{"formula": "Rh2Si (rhodium silicide)", "sg": "No. 62", "xc": "r2SCAN meta-GGA", "density ρ [g cm⁻³]": 9.86, "formation energy with respect to competing phases [meV/atom]": -33, "atomization energy per atom [eV per atom]": 5.93, "total density of states (TDOS) at EF [per eV per atom]": 0.75, "lab value": "density 9.9 g/cm³ (α-Co2Si type)"}